Simulation summary

Cs3BrCl2 (Cmcm, No. 63) / GGA-PBEsol / average ε_∞ 2.575 / orientationally averaged refractive index in the long-wavelength limit 1.605
Ga3AlN2Sb2 (Cm, No. 8) / HISS+SOC / theoretical band gap E_g 0.0 eV
SrRhO6I (P312) / r2SCAN+rVV10 / m_e* 0.92 m0
CuNb2S5O (P1, No. 1) / HSE / cell volume per atom 22 Å³/atom